First-principles data

According to DFT-r2SCAN, tetragonal PbTiO3 (space group P4mm) (+3.6% uniaxial strain along [001]) (remark: doubtful: it relaxed to a cell whose proportions differ from the given one's by over 8%) has a calculated min. direct gap of 3.299 eV.